First-principles data

RbRhTe₂ in R-3m, no. 166 (at the lattice parameters of KRhTe₂) was studied in PET-MAD-S 1.6 (machine-learned potential), where its lowest optical phonon frequency at Γ (imaginary shown as negative) equals 73.79 cm^-1.

Zr2AgAl in P4/mmm was studied in HISS, where its mean atomic volume equals 19.4 Å³/atom.